Computed values

HSE06 predicts that interstitial H near the interface of amorphous Al2O3 on β-Ga2O3(-201) (4.0 Å into the β-Ga2O3 from interface 2, bonded to 1 O at charge +1, bonded to 2 Ga at charge -1) (remark: one site in one model; one charge is only metastable; this method missed its lab check) has an ε(+1/-1) above the β-Ga₂O₃ valence band maximum of 4.36 eV, a transition level below conduction band of β-Ga2O3 (+1/-1) of -0.17 eV, a defect level (+1/-1) above EV of a-Al₂O₃ of 3.66 eV and a conduction band minimum of amorphous Al₂O₃ minus the (+1/-1) charge transition level of 1.78 eV.